Simulation summary

the reaction MoF3* → MoF2* + F* on Mo(321) by harmonic transition-state theory on optB88-vdW//rev-vdW-DF2 (remark: the same calculation in rev-vdW-DF2 missed its lab check on barriers) → log10 of the forward rate constant in s⁻¹ (200 °C) 12.2, log10 of the forward rate constant in s⁻¹ (300 °C) 12.4, log10 of the forward rate constant in s⁻¹ (400 °C) 12.5, log10 of the backward rate constant in s⁻¹ (300 °C, per site at unit coverages) 6.1
the reaction CH3CH2CH2* → CH3CH2CH* + H* on Si-terminated C49-TiSi2(021) (axes a < c < b) by harmonic transition-state theory on RPBE//rev-vdW-DF2 → log10 of the forward rate constant in s⁻¹ (200 °C) 2.8, log10 of the forward rate constant in s⁻¹ (300 °C) 4.5, log10 of the forward rate constant in s⁻¹ (400 °C) 5.8, log10 of the backward rate constant in s⁻¹ (300 °C, per site at unit coverages) 8.7
dissociation of adsorbed CH<sub>3</sub>C(CH)O into adsorbed CH<sub>3</sub>C(C)O and H on Co(0001) by harmonic transition-state theory on RPBE//rev-vdW-DF2 → log10 of the forward rate constant in s⁻¹ (200 °C) 8.1, log10 of the forward rate constant in s⁻¹ (300 °C) 9.1, log10 of the forward rate constant in s⁻¹ (400 °C) 9.9, log10 of the backward rate constant in s⁻¹ (300 °C, per site at unit coverages) 9.0
fragmentation SiH<sub>3</sub>SiH<sub>2</sub>SiH<sub>2</sub>(a) → SiH<sub>3</sub>SiH<sub>2</sub>(a) + SiH<sub>2</sub>(a) on (210)-oriented TiSi with silicon termination (axis convention b < c < a) by harmonic transition-state theory on rev-vdW-DF2 (remark: this method missed its lab check on barriers; an adsorbate has partly split) → log10 of the forward rate constant in s⁻¹ (200 °C) 6.0, log10 of the forward rate constant in s⁻¹ (300 °C) 7.3, log10 of the forward rate constant in s⁻¹ (400 °C) 8.2
the reaction PFO* → PF* + O* on Rh(211) by harmonic transition-state theory on RPBE//rev-vdW-DF2 (remark: the barrier may be too low, as DFT didn't follow the whole path) → log10 of the forward rate constant in s⁻¹ (200 °C) 3.6, log10 of the forward rate constant in s⁻¹ (300 °C) 5.1, log10 of the forward rate constant in s⁻¹ (400 °C) 6.2, log10 of the backward rate constant in s⁻¹ (300 °C, per site at unit coverages) 0.8
H–N bond scission in adsorbed NH to give adatoms on Ru(0001) precovered with NH at 5.9 nm⁻², 1.02 nm² of surface per periodic cell by harmonic transition-state theory on r2SCAN+rVV10//rev-vdW-DF2 (remark: the same calculation in rev-vdW-DF2 missed its lab check on clean surfaces' barriers) → log10 of the forward rate constant in s⁻¹ (200 °C) 1.9, log10 of the forward rate constant in s⁻¹ (300 °C) 3.9, log10 of the forward rate constant in s⁻¹ (400 °C) 5.3, log10 of the backward rate constant in s⁻¹ (300 °C, per site at unit coverages) 1.9
reaction HI* + O* → OH* + I* on Ni/Si-terminated NiSi(010) (axes b < a < c) by harmonic transition-state theory on r2SCAN+rVV10//rev-vdW-DF2 (remark: the same calculation in rev-vdW-DF2 missed its lab check on barriers; a lower minimum lies just before the saddle) → log10 of the forward rate constant in s⁻¹ (200 °C, per site at unit coverages) 11.5, log10 of the forward rate constant in s⁻¹ (300 °C, per site at unit coverages) 11.6, log10 of the forward rate constant in s⁻¹ (400 °C, per site at unit coverages) 11.7
the reaction Al(CH2CHCH2)(CH3)* → Al(CH2CHCH2)* + CH3* on Al/Rh-terminated RhAl(110) by harmonic transition-state theory on rev-vdW-DF2 (remark: this method missed its lab check on barriers) → log10 of the forward rate constant in s⁻¹ (200 °C) 3.6, log10 of the forward rate constant in s⁻¹ (300 °C) 5.4, log10 of the forward rate constant in s⁻¹ (400 °C) 6.7, log10 of the backward rate constant in s⁻¹ (300 °C, per site at unit coverages) 8.6
TaF<sub>2</sub>_ad + H_ad → TaF_ad + HF_ad on TaN(10-11) (ε phase, N-terminated) by harmonic transition-state theory on r2SCAN+rVV10//rev-vdW-DF2 (remark: the same calculation in rev-vdW-DF2 missed its lab check on barriers; freeing the products takes more than this barrier; only an estimate, as no saddle converged; a reactant or product has no intact minimum) → log10 of the forward rate constant in s⁻¹ (200 °C, per site at unit coverages) -19.2, log10 of the forward rate constant in s⁻¹ (300 °C, per site at unit coverages) -13.4, log10 of the forward rate constant in s⁻¹ (400 °C, per site at unit coverages) -9.4
the reaction SiHN(CH3)2* → SiN(CH3)2* + H* on Si-terminated tetragonal MoSi2(112) by harmonic transition-state theory on RPBE//rev-vdW-DF2 (remark: the surface itself rearranges; a lower path, on which other bonds change too, may exist; the barrier may be too low, as DFT didn't follow the whole path) → log10 of the forward rate constant in s⁻¹ (200 °C) 7.4, log10 of the forward rate constant in s⁻¹ (300 °C) 8.6, log10 of the forward rate constant in s⁻¹ (400 °C) 9.4
elementary step AlH<sub>2</sub>I* + * → AlH<sub>2</sub>* + I* on Al<sub>3</sub>Ta(110) with Al termination by harmonic transition-state theory on rev-vdW-DF2 (remark: this method missed its lab check on barriers) → log10 of the forward rate constant in s⁻¹ (200 °C) 7.9, log10 of the forward rate constant in s⁻¹ (300 °C) 8.8, log10 of the forward rate constant in s⁻¹ (400 °C) 9.5, log10 of the backward rate constant in s⁻¹ (300 °C, per site at unit coverages) 11.6, log10 of the reaction probability per collision from the gas (300 °C) 0.0
the reaction Ti(NH3)I4* → Ti(NH3)I3* + I* on N/Ti-terminated TiN(100) by harmonic transition-state theory on optB88-vdW//rev-vdW-DF2 (remark: the same calculation in rev-vdW-DF2 missed its lab check on barriers) → log10 of the forward rate constant in s⁻¹ (200 °C) 7.2, log10 of the forward rate constant in s⁻¹ (300 °C) 8.1, log10 of the forward rate constant in s⁻¹ (400 °C) 8.7, log10 of the backward rate constant in s⁻¹ (300 °C, per site at unit coverages) 9.8
reaction Al(C2H5)(Cp)* → Al(C2H5)* + (Cp)* on Al/Ni-terminated NiAl(110) by harmonic transition-state theory on rev-vdW-DF2 (remark: this method missed its lab check on barriers; no saddle was found on the path) → log10 of the forward rate constant in s⁻¹ (200 °C) 10.1, log10 of the forward rate constant in s⁻¹ (300 °C) 10.6, log10 of the forward rate constant in s⁻¹ (400 °C) 11.0, log10 of the backward rate constant in s⁻¹ (300 °C, per site at unit coverages) 10.4
the reaction HCO* → CO* + H* on Si-terminated TaSi2(10-12) by harmonic transition-state theory on r2SCAN+rVV10//rev-vdW-DF2 (remark: the same calculation in rev-vdW-DF2 missed its lab check on barriers; the surface itself rearranges) → log10 of the forward rate constant in s⁻¹ (200 °C) 4.9, log10 of the forward rate constant in s⁻¹ (300 °C) 6.5, log10 of the forward rate constant in s⁻¹ (400 °C) 7.6, log10 of the backward rate constant in s⁻¹ (300 °C, per site at unit coverages) 2.8
the reaction CH3Cl* → CH3* + Cl* on W(110) by harmonic transition-state theory on rev-vdW-DF2 (remark: this method missed its lab check on barriers; a structure isn't fully relaxed) → log10 of the forward rate constant in s⁻¹ (200 °C) 10.2, log10 of the forward rate constant in s⁻¹ (300 °C) 10.8, log10 of the forward rate constant in s⁻¹ (400 °C) 11.1, log10 of the backward rate constant in s⁻¹ (300 °C, per site at unit coverages) -9.8, log10 of the reaction probability per collision from the gas (300 °C) 0.0
AlHI<sub>2</sub>* → AlI<sub>2</sub>* + H* on Al/Ir-terminated IrAl(110) by harmonic transition-state theory on r2SCAN+rVV10//rev-vdW-DF2 (remark: the same calculation in rev-vdW-DF2 missed its lab check on barriers; a bond is so stretched that an adsorbate may be little more than its pieces) → log10 of the forward rate constant in s⁻¹ (200 °C) 11.5, log10 of the forward rate constant in s⁻¹ (300 °C) 11.8, log10 of the forward rate constant in s⁻¹ (400 °C) 12.0
reaction AlH(N(CH3)3)* → Al(N(CH3)3)* + H* on Al-terminated θ-CuAl2(001) by harmonic transition-state theory on RPBE//rev-vdW-DF2 (remark: the surface itself rearranges) → log10 of the forward rate constant in s⁻¹ (200 °C) 8.8, log10 of the forward rate constant in s⁻¹ (300 °C) 9.5, log10 of the forward rate constant in s⁻¹ (400 °C) 10.0, log10 of the backward rate constant in s⁻¹ (300 °C, per site at unit coverages) 9.4
HCHO* → HCO* + H* on Al/Sc-terminated Al<sub>3</sub>Sc(111) by harmonic transition-state theory on optB88-vdW//rev-vdW-DF2 (remark: the same calculation in rev-vdW-DF2 missed its lab check on barriers) → log10 of the forward rate constant in s⁻¹ (200 °C) 4.4, log10 of the forward rate constant in s⁻¹ (300 °C) 5.9, log10 of the forward rate constant in s⁻¹ (400 °C) 7.0, log10 of the backward rate constant in s⁻¹ (300 °C, per site at unit coverages) 8.0, log10 of the reaction probability per collision from the gas (300 °C) 0.0
the reaction Ni(iPr-dad)* → Ni* + iPr-dad* on Ni-terminated δ-Ni2Si(100) (axes b < a < c), iPr-dad: 1,4-diisopropyl-1,4-diazabutadiene by harmonic transition-state theory on RPBE//rev-vdW-DF2 (remark: an earlier saddle may be higher) → log10 of the forward rate constant in s⁻¹ (200 °C) 10.8, log10 of the forward rate constant in s⁻¹ (300 °C) 11.2, log10 of the forward rate constant in s⁻¹ (400 °C) 11.5, log10 of the backward rate constant in s⁻¹ (300 °C, per site at unit coverages) 13.1
surface reaction Mo(NH<sub>2</sub>)F<sub>6</sub>(ads) → MoF<sub>6</sub>(ads) + NH<sub>2</sub>(ads) on Mo/N-terminated β-Mo<sub>2</sub>N(001) by harmonic transition-state theory on optB88-vdW//rev-vdW-DF2 (remark: the same calculation in rev-vdW-DF2 missed its lab check on barriers; the barrier may be too low, as DFT didn't follow the whole path) → log10 of the forward rate constant in s⁻¹ (200 °C) 9.9, log10 of the forward rate constant in s⁻¹ (300 °C) 10.5, log10 of the forward rate constant in s⁻¹ (400 °C) 11.0, log10 of the backward rate constant in s⁻¹ (300 °C, per site at unit coverages) 6.0
BCl(a) → B(a) + Cl(a) dissociation step on the Ir(111) facet by harmonic transition-state theory on r2SCAN+rVV10//rev-vdW-DF2 (remark: the same calculation in rev-vdW-DF2 missed its lab check on barriers) → log10 of the forward rate constant in s⁻¹ (200 °C) -0.3, log10 of the forward rate constant in s⁻¹ (300 °C) 1.9, log10 of the forward rate constant in s⁻¹ (400 °C) 3.5, log10 of the backward rate constant in s⁻¹ (300 °C, per site at unit coverages) 6.3
the reaction TiCpCl* → Ti(Cp)* + Cl* on Al-terminated Al3Ti(110) by harmonic transition-state theory on RPBE//rev-vdW-DF2 → log10 of the forward rate constant in s⁻¹ (200 °C) 10.0, log10 of the forward rate constant in s⁻¹ (300 °C) 10.5, log10 of the forward rate constant in s⁻¹ (400 °C) 10.9, log10 of the backward rate constant in s⁻¹ (300 °C, per site at unit coverages) 9.0
elementary step MoCl<sub>3</sub>* + * → MoCl<sub>2</sub>* + Cl* on Mo<sub>5</sub>Si<sub>3</sub>(110) with Si termination by harmonic transition-state theory on RPBE//rev-vdW-DF2 → log10 of the forward rate constant in s⁻¹ (200 °C) 5.2, log10 of the forward rate constant in s⁻¹ (300 °C) 6.4, log10 of the forward rate constant in s⁻¹ (400 °C) 7.3, log10 of the backward rate constant in s⁻¹ (300 °C, per site at unit coverages) 6.5
reaction Si2* → 2 Si* on Co/Si-terminated CoSi(100) by harmonic transition-state theory on optB88-vdW//rev-vdW-DF2 (remark: the same calculation in rev-vdW-DF2 missed its lab check on barriers; the saddle has no imaginary mode on a rigid slab) → log10 of the forward rate constant in s⁻¹ (200 °C) 9.8, log10 of the forward rate constant in s⁻¹ (300 °C) 10.3, log10 of the forward rate constant in s⁻¹ (400 °C) 10.7, log10 of the backward rate constant in s⁻¹ (300 °C, per site at unit coverages) 12.7
reaction Ru(Me-amd)2* → Ru(CH3NC(CH3)NCH2)(Me-amd)* + H* on Ru/Si-terminated CsCl-type RuSi(110), Me-amd: N,N'-dimethylacetamidinate by harmonic transition-state theory on optB88-vdW//rev-vdW-DF2 (remark: the same calculation in rev-vdW-DF2 missed its lab check on barriers; the barrier may be far too high, as the path may not begin at the reactant's lowest pose) → log10 of the forward rate constant in s⁻¹ (200 °C) -0.4, log10 of the forward rate constant in s⁻¹ (300 °C) 2.1, log10 of the forward rate constant in s⁻¹ (400 °C) 3.8, log10 of the backward rate constant in s⁻¹ (300 °C, per site at unit coverages) 6.4